When Pd15PtBi4 (P4/mmm) is calculated with r2SCAN meta-GGA, the states at the Fermi level is 0.37 per eV per atom.

We ran r2SCAN+rVV10 on Y4SiTe2S (P2/m) and found that its states at the Fermi level is 0.36 per eV per atom.

When V2MoMn (Fm-3m) is calculated with r2SCAN meta-GGA, the states at the Fermi level is 0.48 per eV per atom.

When strontium calcium zinc silicide (Sr2Ca2Zn3Si5) (P-6m2) is calculated with r2SCAN meta-GGA, the states at the Fermi level is 0.21 per eV per atom.